Computed values

DFT (PBE) predicts that SnSiGe2 (space group P3m1) (remark: doubtful: it includes the strain energy of another functional's geometry) has an enthalpy of formation of 0.12 eV/atom.